## Sn3GeTe4 (R3m)
r2SCAN+rVV10 results
equilibrium crystal shape (ECS) flatness: 1.04

## GdInO3 (P63cm)
r²SCAN results
equilibrium crystal shape (ECS) flatness: 1
average surface energy γ_avg of the Wulff particle: 1.18 J m⁻²
5 nm particle formation energy: -2.646 eV per atom